Calculated properties

1. WOCl4 (I4): r²SCAN+D4 (remark: without LO-TO splitting) highest-frequency Γ mode without LO–TO splitting 827 cm-1
2. KP₂N₃F₂ (P321): DFT-r2SCAN density 2.89 g cm⁻³, formation energy ΔEcp relative to the most competing phases 11 meV atom⁻¹, cohesive energy 4.47 eV per atom
3. Nb2GaSb3 (P-4m2): phonons alone in r²SCAN, at 300 K electron mean free path λ (300 K) 10.9 nm
4. Ba-Pt-Zn compound BaPtZn₂ (Cmcm): DFT-r2SCAN E_f -0.6 eV per atom
5. BaCuSbSe3 (Cc): r²SCAN with spin-orbit coupling r2SCAN spin splitting at the valence band maximum 10 meV, conduction-band-edge spin splitting calculated with r²SCAN 35 meV, Rashba coupling strength αR at the bottom of the conduction band in r2SCAN 0.28 eV Å, fraction of the CBM spin texture along a single axis (r2SCAN) 88 %, overall single-axis fraction of the CBM spin texture (r2SCAN) 77 %
6. S-phase MgCuAl₂, compare: elements: DFT-PBEsol GGA-PBEsol bandgap Eg 0.00 eV
7. sodium hafnium phosphide (NaHf₃P₄) (R-3m): DFT-r2SCAN density 7.26 g cm⁻³, formation energy ΔEcp relative to the most competing phases 19 meV atom⁻¹, cohesive energy 5.40 eV per atom, total DOS at the Fermi energy 0.21 per eV per atom
8. Li-Ba-Pt compound Li₂BaPt₂ (I4/mmm): DFT-r2SCAN density 8.65 g cm⁻³, formation energy ΔEcp relative to the most competing phases 66 meV atom⁻¹, cohesive energy 3.94 eV per atom, total DOS at the Fermi energy 0.13 per eV per atom
9. InGaS2 (Pmn21): DFT-r2SCAN magnetic moment 0.0 Bohr magnetons per atom
10. HgGa2Te2Cl4 (P2/m): optB86b-vdW magnetic moment 0.0 Bohr magnetons per atom
11. In₂IBr (Amm2): DFT-r2SCAN high-frequency dielectric constant 8.41
12. lithium lanthanum iodide (Li₃LaI₆) (C2/m): r²SCAN+rVV10 magnetic moment 0.0 Bohr magnetons per atom
13. lithium platinum zinc hydride (LiPt₃Zn₂H) (P4/mmm): DFT-r2SCAN E_f -0.6 eV per atom
14. RbMoO₃F (Cm), start: r²SCAN: GW (G0W0 from r²SCAN) calculated Eg 4.1 eV
15. LiBeB (P21/m): DFT-r2SCAN density 1.39 g cm⁻³, total DOS at the Fermi energy 0.10 per eV per atom
16. YOTeBr (P4/nmm): r²SCAN+rVV10 magnetic moment 0.0 Bohr magnetons per atom
17. barium thorium sulfide (Ba₂ThS₆) (P4₂/nmc): r²SCAN+rVV10 with independent particles and HSE06's gap, at 589 nm birefringence Δn at 589 nm for a photon energy below the direct gap 0.122, index of refraction at λ = 589 nm (if hν is below the direct bandgap) 2.44
18. Li-Sc-Cd-Al compound LiSc₂Cd₄Al (P4/mmm): DFT-PBEsol magnetic moment 0.0 Bohr magnetons per atom
19. Na2Sr2PbO5 (Cm): DFT-r2SCAN magnetic moment 0.0 Bohr magnetons per atom
20. potassium rhodium indium hydride (K₂RhInH₆) (Fm-3m): DFT-r2SCAN magnetic moment 0.0 Bohr magnetons per atom
21. CdICl (P3m1): r²SCAN+rVV10 highest Γ-point phonon frequency without LO–TO splitting 189 cm-1, phonon frequency ω of the strongest Raman-active mode with 120 < ω < 400 cm⁻¹ 139 cm-1, Raman scattering efficiency of the strongest peak in the 120–400 cm⁻¹ range 400.8 10⁻⁹ per cm and steradian, Raman efficiency summed over all non-longitudinal modes between 120 and 400 cm⁻¹ 672.5 10⁻⁹ per cm and steradian, Raman area ratio A_peak/A_total (strongest peak within 120–400 cm⁻¹ over full spectrum) 48 %
22. GeSF2 (Cmc21): DFT-HSE06 calculated Eg 4.8 eV
23. cesium gold phosphide (Cs₂AuP) (Cmcm): DFT-r2SCAN r2SCAN high-frequency relative permittivity 6.49
24. InTeI (Pca2₁): HSE06+D3 magnetic moment 0.0 Bohr magnetons per atom